1. sodium manganese protactinium selenide Na$_2$MnPa$_2$Se$_6$ in C2/m, #12: r²SCAN+rVV10 m$_e$* (DOS) 5.2 m_0, effective DOS N$_c$ (T = 300 K) 3e+20 per cm³, energy separation to the next conduction band of the same spin 0.03 eV, hole DOS mass m$_{dh}$ 18 m_0, effective density of states for holes at T = 300 K 1.9e+21 per cm³, VB1–VB2 splitting in the spin channel of the VBM 0.08 eV
2. C$_6$H$_6$N$_4$NiS$_2$ in P2$_1$2$_1$2$_1$, #19: r²SCAN+rVV10 m$_e$* (DOS) 13 m_0, effective DOS N$_c$ (T = 300 K) 1.2e+21 per cm³, energy separation to the next conduction band of the same spin 0.00 eV, ΔE from CBM to opposite-spin CBM 2.06 eV, effective mass of holes 10 m_0, hole DOS mass m$_{dh}$ 7.2 m_0